Computed values

[r2SCAN+D3(BJ)-ATM] ZrTi2N3 (space group P-3m1): DOS within ~0.4 eV of EF = 0.378 states/eV per atom
[DFT-HSE06] NiAg₇Au₄In₄ (space group P-43m): theoretical VBM–CBM gap = 0.00 eV
[DFT (LDA)] SrPd₂GaSn (100) surface (space group P4/nmm), 6.9 Å slab (remark: doubtful: it includes the strain energy of another functional's geometry): surface energy γ = 1.13 J m⁻²
[DFT-HSE06] Sr2Ir4InGe3 (space group P-4m2), neutral Ir vacancy (site 1 of 3), 30-atom cell, from the pure elements (remark: doubtful: it includes the strain energy of another functional's geometry): E_f = 1.73 eV
[DFT-r2SCAN] BaAg₂SnS₂Se₂ (100) surface (space group C2), 8.2 Å slab: surface energy γ = 0.29 J m⁻²
[DFT-PBEsol] ordered SrZr₀.₅Ti₀.₅O₃ (space group Fm-3m): ε∞ (isotropic average) = 5.352, directionally averaged long-wavelength refractive index = 2.313, refractive index difference ne − no = 0.000
[HSE12] ZrSnTe4 (space group Cmc21), sheet, 1 layer: valence band maximum below the vacuum level = 5.15 eV
[PET-OMat-S (machine-learned potential)] BaCu2HfSe4 (space group I222): average volume per atom = 27.7 A^3/atom
[HSE06+D3] Nb₂Mo₂O₁₁ (space group R-3m), ultrathin sheet, 1 monolayer: electron affinity = 6.11 eV
[DFT-PBEsol] La₂AlSi (010) surface (space group Amm2), 4.5 Å slab: surface energy γ = 1.17 J m⁻²
[DFT (LDA)] Cu₄As (110) surface (space group I4/m), 4.1 Å slab: DOS within ~0.2 eV of EF = 0.565 states/eV per atom
[DFT-HSE06] YPd₂ZnGa₂ (11-20) surface (space group P-3m1), 6.4 Å slab (remark: doubtful: it includes the strain energy of another functional's geometry): surface energy γ = 1.28 J m⁻²
[DFT-HSE06] Ni₄Cu₃Zn (space group I4/mmm), gallium-on-zinc substitution (Ga_Zn), sublattice concentration 1/4: DOS within ~0.4 eV of EF = 0.344 states/eV per atom
[B1WC] PtS (space group P4₂/mmc): theoretical largest Eg near the Fermi energy = 1.615 eV, theoretical gap between the highest occupied and lowest unoccupied levels = 1.615 eV [experiment: optical gap 0.8 eV (tetragonal, B17, polycrystal)]
[DFT-r2SCAN] ScNb₂O₆ (010) surface (space group P2₁/c), 4.8 Å slab: mean distance to the closest neighbouring atom = 1.886 Å, geometric slab thickness excluding atomic radii = 4.535 Å, min. internuclear distance = 1.819 Å
[DFT-r2SCAN] CdI2-type SiS2 (space group P-3m1), Fe substituting for Si, 1 in 9: M_tot per cell = 2 Bohr magnetons, highest spin moment of any atom = 2.012 Bohr magnetons
[PET-OMat-S (machine-learned potential)] Fe₆BSi₂ (space group P31m), neutral iron vacancy defect (Vac_Fe) (14-fold site), supercell size: 27 atoms, reference: pure elements: E_f = 1.80 eV
[HISS] Zr₂TiN₂ (010) surface (space group C2/m), 6.9 Å slab (remark: doubtful: it includes the strain energy of another functional's geometry): surface energy γ = 1.78 J m⁻²
[PET-OMat-S (machine-learned potential)] ZrPdSi (space group P-62m): average volume per atom = 16.7 A^3/atom
[DFT-HSE06] CaNiAgGe (space group P4/nmm): DOS within ~0.2 eV of EF = 0.509 states/eV per atom
[DFT-r2SCAN] ordered W₀.₂₅Mo₀.₇₅S₁.₅Te₀.₅ (space group P-6m2), niobium-on-molybdenum substitution (Nb_Mo) (next to 6 S), sublattice concentration 1/9: theoretical gap between the highest occupied and lowest unoccupied levels = 0.000 eV
[PET-MAD-S 1.6 (machine-learned potential)] Ti₆C₃N₂ (space group C2/m): ΔHf = -1.44 eV atom⁻¹
[DFT-r2SCAN] Sn₃Ge₂Si₇ (space group P3m1), gallium-on-tin substitution (Ga_Sn) (site 3 of 3), sublattice concentration 1/9 (remark: doubtful): energy of substitution = -0.20 eV
[DFT-HSE06] ordered Zn₀.₁₂₅Cd₀.₈₇₅S₀.₂₅Se₀.₅Te₀.₂₅ (space group Imm2): average volume per atom = 28.8 A^3/atom